DFT results

When CrIrTe (space group Cmcm) is calculated with r²SCAN+rVV10, the reflectance at 589 nm is 55.31 %, the refractive index at 589 nm is 4.906, the extinction coefficient at 589 nm is 3.006, the refractive index at 193 nm is 1.543 and the extinction coefficient at 193 nm is 1.896.